{"formula": "K4SnTe2Se2", "sg": "Pnma", "xc": "r²SCAN+rVV10", "m*_DOS (electrons) [m₀]": 0.46, "effective density of states in the conduction band at 300 K [per cm³]": 7.9e+18, "energy offset of the second conduction band from the first [eV]": 0.11, "hole effective mass [m₀]": 1.5, "valence band DOS mass [m₀]": 1.4, "valence band effective density of states Nv at 300 K [per cm³]": 4.2e+19}
{"formula": "C5H5BrCuIN2", "sg": "P21/c", "xc": "r²SCAN+rVV10", "m*_DOS (electrons) [m₀]": 3.5, "effective density of states in the conduction band at 300 K [per cm³]": 1.6e+20, "energy offset of the second conduction band from the first [eV]": 0.00, "hole effective mass [m₀]": 1.8, "valence band DOS mass [m₀]": 5.5, "valence band effective density of states Nv at 300 K [per cm³]": 3.3e+20}
{"formula": "elpasolite Cs2NaBiBr6", "xc": "r²SCAN+rVV10", "m*_DOS (electrons) [m₀]": 1.2, "effective density of states in the conduction band at 300 K [per cm³]": 3.4e+19, "energy offset of the second conduction band from the first [eV]": 0.91, "hole effective mass [m₀]": 2.4, "valence band DOS mass [m₀]": 7.5, "valence band effective density of states Nv at 300 K [per cm³]": 5.2e+20}
{"formula": "C14H13NO6", "sg": "P-1", "xc": "r²SCAN+rVV10", "m*_DOS (electrons) [m₀]": 15, "effective density of states in the conduction band at 300 K [per cm³]": 1.4e+21, "energy offset of the second conduction band from the first [eV]": 0.01, "hole effective mass [m₀]": 41, "valence band DOS mass [m₀]": 17, "valence band effective density of states Nv at 300 K [per cm³]": 1.8e+21}
{"formula": "Sr2Mn2O5", "sg": "Ima2", "xc": "r²SCAN+U", "m*_DOS (electrons) [m₀]": 1.9, "effective density of states in the conduction band at 300 K [per cm³]": 6.6e+19, "energy offset of the next same-spin conduction band [eV]": 0.10, "separation between Ec↑ and Ec↓ [eV]": 0.13, "hole effective mass [m₀]": 2.3, "valence band DOS mass [m₀]": 1.8}
{"formula": "cotunnite (PbCl2)", "sg": "Pnma", "xc": "r²SCAN+rVV10", "m*_DOS (electrons) [m₀]": 0.88, "effective density of states in the conduction band at 300 K [per cm³]": 2.1e+19, "energy offset of the second conduction band from the first [eV]": 0.28, "hole effective mass [m₀]": 0.89, "valence band DOS mass [m₀]": 1.4, "valence band effective density of states Nv at 300 K [per cm³]": 4.3e+19}
{"formula": "RbK2NaBr4", "sg": "Cmcm", "xc": "r²SCAN+rVV10", "m*_DOS (electrons) [m₀]": 0.39, "effective density of states in the conduction band at 300 K [per cm³]": 6.2e+18, "energy offset of the second conduction band from the first [eV]": 0.62, "hole effective mass [m₀]": 7.7, "valence band DOS mass [m₀]": 8.5, "valence band effective density of states Nv at 300 K [per cm³]": 6.3e+20}
{"formula": "Ra2PtH6", "sg": "Cmce", "xc": "r2SCAN meta-GGA", "m*_DOS (electrons) [m₀]": 1.1, "effective density of states in the conduction band at 300 K [per cm³]": 2.7e+19, "energy offset of the second conduction band from the first [eV]": 0.00, "hole effective mass [m₀]": 0.76, "valence band DOS mass [m₀]": 9.3, "valence band effective density of states Nv at 300 K [per cm³]": 7.1e+20}
{"formula": "LiVP2O7 (lithium vanadium pyrophosphate)", "sg": "P2_1", "xc": "r²SCAN+U", "m*_DOS (electrons) [m₀]": 11, "effective density of states in the conduction band at 300 K [per cm³]": 8.7e+20, "energy offset of the next same-spin conduction band [eV]": 0.00, "separation between Ec↑ and Ec↓ [eV]": 1.28, "hole effective mass [m₀]": 11, "valence band DOS mass [m₀]": 7.7}
{"formula": "BaSnO3 (barium tin oxide)", "sg": "Pnma", "xc": "r2SCAN meta-GGA", "m*_DOS (electrons) [m₀]": 0.44, "effective density of states in the conduction band at 300 K [per cm³]": 7.2e+18, "energy offset of the second conduction band from the first [eV]": 0.75, "hole effective mass [m₀]": 3.8, "valence band DOS mass [m₀]": 9.2, "valence band effective density of states Nv at 300 K [per cm³]": 7.1e+20}
{"formula": "orthorhombic La2CoO4", "xc": "r²SCAN+U", "m*_DOS (electrons) [m₀]": 1.6, "effective density of states in the conduction band at 300 K [per cm³]": 4.9e+19, "energy offset of the next same-spin conduction band [eV]": 0.25, "hole effective mass [m₀]": 2.4, "valence band DOS mass [m₀]": 5.0, "valence band effective density of states Nv at 300 K [per cm³]": 2.8e+20}
{"formula": "AgInSiSe4", "sg": "I-4", "xc": "r²SCAN+rVV10", "m*_DOS (electrons) [m₀]": 0.20, "effective density of states in the conduction band at 300 K [per cm³]": 2.2e+18, "energy offset of the second conduction band from the first [eV]": 0.92, "hole effective mass [m₀]": 1.4, "valence band DOS mass [m₀]": 3.9, "valence band effective density of states Nv at 300 K [per cm³]": 1.9e+20}
{"formula": "CH3CeO7S", "sg": "P41", "xc": "r²SCAN+U", "m*_DOS (electrons) [m₀]": 45, "effective density of states in the conduction band at 300 K [per cm³]": 7.5e+21, "energy offset of the next same-spin conduction band [eV]": 0.00, "separation between Ec↑ and Ec↓ [eV]": 0.74, "valence band DOS mass [m₀]": 25, "valence band effective density of states Nv at 300 K [per cm³]": 3.2e+21}
{"formula": "Sr3Pa2MgP6", "sg": "C2/m", "xc": "r²SCAN+rVV10", "m*_DOS (electrons) [m₀]": 1.1, "effective density of states in the conduction band at 300 K [per cm³]": 2.7e+19, "energy offset of the second conduction band from the first [eV]": 0.22, "hole effective mass [m₀]": 1.9, "valence band DOS mass [m₀]": 6.7, "valence band effective density of states Nv at 300 K [per cm³]": 4.3e+20}
{"formula": "Ca(BF4)2", "sg": "C2/m", "xc": "r²SCAN+rVV10", "m*_DOS (electrons) [m₀]": 4.2, "effective density of states in the conduction band at 300 K [per cm³]": 2.2e+20, "energy offset of the second conduction band from the first [eV]": 0.35, "hole effective mass [m₀]": 9.4, "valence band DOS mass [m₀]": 14, "valence band effective density of states Nv at 300 K [per cm³]": 1.4e+21}
{"formula": "Na2WCl6", "sg": "P21/c", "xc": "r²SCAN+U+rVV10", "m*_DOS (electrons) [m₀]": 9.0, "effective density of states in the conduction band at 300 K [per cm³]": 6.8e+20, "energy offset of the next same-spin conduction band [eV]": 0.00, "hole effective mass [m₀]": 8.9, "valence band DOS mass [m₀]": 6.5, "valence band effective density of states Nv at 300 K [per cm³]": 4.1e+20}